DFT results

formula	case	method	remark	solution energy (taking up monoclinic ZrO2 and giving off monoclinic HfO2) [eV per Zr]	vacuum-level step change abs(ΔE_vac(doped) − ΔE_vac(undoped)) [eV]
free-standing (-111) slab of monoclinic (P21/c) HfO2 with 6 cation layers	bare, doped with 1 Zr for Hf per 44 Å² cell, dopants in the middle layers	r2SCAN on r2SCAN+rVV10 geometries	not checked against measurements	0.008	0.03